Calculated properties

Within r2SCAN+SOC, Pb substituting for Ag in Mg3Ag2Ga9 (C2/m) (1 in 4) is found to have a density of electronic states g(E) within roughly 0.4 eV on either side of the Fermi level of 0.317 states/eV per atom.